Formula	Space group	Case	Theory	Remark	Result
amorphous In-Ga-Zn oxide (In:Ga:Zn = 1:1:2)	-	O atom (bonded to 1 Ga and 2 Zn; 3.40 Å from the defect) at an O vacancy (charge +2; the missing O was bonded to 2 In and 2 Zn; nearest metals Zn at 2.1 Å, In at 2.1 Å, In at 2.5 Å, Zn at 2.7 Å and Zn at 3.3 Å)	HSE06 on r2SCAN geometries	such values missed their lab check; a learned potential made the glass	¹⁷O QCC (C_Q) 5.09 MHz
amorphous 1:2:1 indium-gallium-zinc oxide	-	In atom (with a share of the trapped electrons; neighbours O at 2.14, 2.17, 2.28, 2.37 and 2.40 Å; nearest metal In at 2.81 Å; 2.97 Å from the defect) at interstitial H (charge -1; as a hydroxyl; nearest metals Zn at 2.3 Å, Zn at 2.4 Å, Ga at 2.5 Å, In at 2.7 Å and In at 3.0 Å)	DFT (r2SCAN)	a learned potential made the glass; metals trap two of the electrons, and in HSE06 such forms are almost never as stable as charge +1	ns(defect) − ns(no defect) within the same atom's sphere 0.08
amorphous HfSiO4	-	one Ar atom, at one cell's bottleneck, in a ring of 4 Hf, 2 Si and 6 O atoms, centred 2.01 Å from the nearest atom of the undisturbed glass, closest contact Ar to O 2.61 Å, at the transition state	r2SCAN+rVV10	a learned potential made the glass; the top is approximate, as no saddle converged	Ar Bader charge -0.02 e; maximum atomic displacement of the glass 0.61 Å; strain energy E_strain of the host glass 0.69 eV
the aqueous conversion of [Hf(C6H5O2)(OH)(H2O)5]²⁺ (dodecahedral, singlet, ligand bound by 1 phenolic O and 1 phenolic OH, protonated at coordinated phenolic O) to [Hf(C6H4O2)(H2O)6]²⁺ (dodecahedral, singlet, ligand bound by 2 phenolic O)	-	balanced by liquid water; ligand, in any protonation state: catecholate	PBE0-D3(BJ)/SMD//B3LYP-D4 with no outer waters	not checked against measurements	standard free energy change ΔG° at 25 °C -11.8 kJ mol⁻¹
AlCl3···(CH3)2NNH2 reactant complex on the gas-phase protonolysis pathway to Al(CH3N(CH3)NH)Cl2 + HCl	-	2S+1 = 1	ωB97M-V//ωB97X-D3(BJ)	not checked against measurements	enthalpy relative to the separated reactants at 298 K -180.8 kJ mol⁻¹
splitting of chemisorbed CH3C(CH)CH into adsorbed CH3C(C)CH and a hydrogen adatom on Si-terminated Mo3Si(110)	-	-	harmonic transition-state theory on rev-vdW-DF2	this method missed its lab check on barriers	log10 of the forward rate coefficient in s⁻¹ at 200 °C 5.9; log10 of the forward rate coefficient in s⁻¹ at 300 °C 7.1; log10 of the forward rate coefficient in s⁻¹ at 400 °C 7.9; log10 of the reverse rate constant in s⁻¹ at 300 °C, per site at unit coverages 9.6
bare Mo(110) slab	-	Mo(CO)6 adsorbed on a full inhibitor layer of trimethoxy(propyl)silane (bound by Si(nPr)(OMe)3 → SiC5H13O2* + CH2O* + ½ H2; 2.0 per nm²), cell footprint 1.54 nm², gas pressure set to 10 Pa	transition-state theory on optB88-vdW//r2SCAN+rVV10	not checked against measurements; with estimated vibrations	log₁₀ of the equilibrium fractional surface coverage of the undissociated molecule at 250 °C, reactions excluded -6.5
quartz (silicon dioxide)	P3_221, No. 154	V_O-Hf_Si associate, q = -1, S = 1/2, approximately C1 symmetry	hybrid DFT (HSE06)	a lower, rearranged state exists	total spin-up minus spin-down population of the Hf atoms 0.54 electrons; total spin-up minus spin-down population of the O atoms 0.27 electrons; total spin-up minus spin-down population of the Si atoms 0.19 electrons
reaction 3 Rh(acac)(CO)2(g) + 2 Si2H6(g) → Rh3Si4(s) + 3 CH3CCH(g) + 3 CH2CO(g) + 6 CO(g) + 9/2 H2(g) + 3 H2O(g)	-	acac: acetylacetonate	optB88-vdW//rev-vdW-DF2	this method missed its lab check, putting depositions too far uphill	electronic energy of reaction 8.10 eV; ΔG at 200 °C with each gas at 1 bar -2.66 eV; ΔG at 300 °C with each gas at 1 bar -4.70 eV; ΔG at 400 °C with each gas at 1 bar -6.73 eV
zinc-blende SiGe	F-43m	interstitial Fe, an ordered alloy, charge +1, spin 3/2, about C3v symmetry, nucleus: Fe with 4 Si at 2.45 to 2.50 Å and 6 Ge at 2.77 to 2.85 Å, part of the defect and with the most spin	DD-PBE0 on HSE06 geometries	transition-metal guests' couplings missed their lab check; the orbital term is left out, and may be large	isotropic component of the ⁵⁷Fe A tensor -12.7 MHz; ⁵⁷Fe dipolar hyperfine parameter A_dip (A∥ = A_iso + 2A_dip) 2.17 MHz
electron-induced fragmentation of a free Rh(NO) molecule into a singly charged rhodium cation, neutral NO and 2 outgoing electrons	-	-	CCSD(T)//ωB97X-D3(BJ)	not checked against measurements; a large triples correction; an atom's spin-orbit lowering may be too small	0 K thermochemical limit for the reaction 10.23 eV
CH/Ti5Si3(0001), Si/Ti-terminated surface	-	lateral cell area: 1.44 nm²	rev-vdW-DF2	not checked against measurements	adlayer formation energy per adsorbate at 2.1/nm², with gaseous CH4 and H2 as reference states 0.30 eV
single missing O atom in a stack of amorphous SiO2 between two TaN(001) electrodes with 4.0 further O atoms per nm²	-	amorphous SiO2 region, 7.6 Å away from the last atomic plane of the electrode at interface 1, bonded to 2×Si, 8.0×10¹³ cm⁻²	hybrid DFT (HSE06)	one site in one model; in the electrode's N vacancy, the O ends in a void beside the site; not checked against measurements	energy to transfer this site's O into an inner interstitial site of the electrode (negative if energetically favourable) 5.21 eV; energy change on transferring O from this site to a pre-existing N vacancy in the gate metal (negative if favorable) 4.89 eV
HfO2(-111) (monoclinic, fluorinated, F coverage 18.3 nm⁻²)	-	In atom (in C2H6In; bonded to 2 C, and to 2 F of the surface) of reacted InMe3 (split into C2H6In (on F) and CH3 (on Hf)), adsorption density 0.76 nm⁻²	PBEsol ΔSCF on r2SCAN+rVV10 geometries	not checked against measurements; the surface is metastable, as it has a lower form; other products may be lower	XPS chemical shift of In 3d5/2 referenced to In bound to 3 C in gaseous In(CH3)3 1.48 eV
reaction Ru(Me-amd)2* → Ru(Me-amd)* + Me-amd* on Ru(0001)	-	Me-amd: N,N'-dimethylacetamidinate	rev-vdW-DF2	this method puts whole depositions too far uphill	reaction energy with each species adsorbed separately 0.14 eV
an isolated pair of neutral Ru and Pb atoms	-	lowest electronic state found, head-on collision, by centre-of-mass energy	scalar-relativistic MP2	not checked against measurements	classical turning point at 300 eV 1.000 Å; classical turning point at 1000 eV 0.751 Å; classical turning point at 3000 eV 0.551 Å
wurtzite ZnO with 50% Mg on the cation sublattice, the Mg atoms occupying only every other basal plane	-	monodomain state, Zn24Mg24O48 cell at its equilibrium lattice parameters	r2SCAN+rVV10	this method missed its lab check	piezoelectric modulus d33 17.8 pm/V; piezoelectric modulus d31 -7.7 pm/V; piezoelectric modulus d15 -9.8 pm/V; effective piezoelectric coefficient d33,f of a clamped film along c 8.72 pm/V
InGaZnO4 (amorphous, quench rate = 270 K/ps)	-	In atom (bonded to 6 O; 2.79 Å from the defect) at interstitial H (charge +1; as a hydroxyl; nearest metals Ga at 2.5 Å, Ga at 2.6 Å, Ga at 2.7 Å, In at 2.8 Å and Zn at 2.8 Å)	LAK on r2SCAN geometries	such values missed their lab check, which had only other elements; a learned potential made the glass	¹¹⁵In nuclear quadrupole coupling constant (C_Q) 132 MHz
c-silicon	-	Nb_Si center, 1×10²⁰ cm⁻³ defects in the +1 charge state, Nb displaced from the lattice site on relaxation, without phonon–carrier scattering	PBEsol (partly with r2SCAN force constants) + T-matrix and Boltzmann transport	the same calculation in r2SCAN missed its lab check on dopants that give free carriers; from a small supercell, whose images affect the defect strongly	κph at 300 K for a 20 nm phonon-boundary scattering length 9.79 W m-1 K-1; κph at 300 K for a 100 nm phonon-boundary scattering length 16.0 W m-1 K-1; κph at 300 K for a 1000 nm phonon-boundary scattering length 25.0 W m-1 K-1
gaseous SiCl3(O2CH)⁺	-	doublet, cation of: trichloro(formato)silane	ωB97X-D3(BJ)	-	shortest center-to-ligand Si-Cl distance 1.969 Å; center-to-ligand d_max(Si–Cl) 2.067 Å; shortest center-to-ligand Si-O distance 1.718 Å; center-to-ligand d_max(Si–O) 3.023 Å; smallest angle subtended at silicon by two bonded chlorine atoms 112 deg; maximum Cl–Si–Cl valence angle 117 deg
cubic GaSb (gallium antimonide)	F-43m, No. 216	Ge substituting for Ga at the (111) coherent twin boundary, rotation twin, q = +1	DFT (r2SCAN)	not checked against measurements	dopant segregation energy at the site closest to the fault plane, taken from the side of the polar fault with the lower dopant energy, negative values meaning segregation is favored -0.015 eV
gas-phase negative ion formation via e⁻ + SO2Br2 → SOBr2 + O⁻	-	-	B2GP-PLYP-D3(BJ)//ωB97X-D3(BJ)	not checked against measurements	0 K thermochemical limit for the reaction 2.48 eV
bare (100) face of W	-	one impact of a neutral 15 eV He atom, incidence along the surface normal, impact parameter 0.53 Å with respect to first-layer W and 1.73 Å with respect to W at 1.5 Å depth, surface temperature 0 K, depth counted downward from the top host atom	r2SCAN molecular dynamics	one trajectory, not a mean	r(projectile–nearest atom) at t = 0.5 fs 3.51 Å; r(projectile–nearest atom) at t = 2.9 fs 2.87 Å; r(projectile–nearest atom) at t = 5.3 fs 2.24 Å; r(projectile–nearest atom) at t = 7.8 fs 1.61 Å; r(projectile–nearest atom) at t = 10.5 fs 1.14 Å; r(projectile–nearest atom) at t = 11.5 fs 1.17 Å
gaseous InMe2(CH2SiMe3)⁺	-	doublet, cation of: dimethyl(trimethylsilylmethyl)indium	ωB97X-D3(BJ)	-	charge on the In atom from Hirshfeld population analysis (HPA) 0.71 e; q_Hirshfeld per Me ligand -0.04 e; Hirshfeld charge on the trimethylsilylmethyl ligand 0.38 e; Hirshfeld atomic spin population of indium 0.13; Hirshfeld spin population ρ_spin of each coordinated methyl group 0.04; Hirshfeld spin population on the trimethylsilylmethyl ligand 0.79